First-principles data

| compound | space group | method | relative energy E_rel (reference: Pmmn structure) [meV atom⁻¹] |
|---|---|---|---|
| ditantalum pentoxide (Ta2O5) | I4/mmm, No. 139 | WC | 164.7 |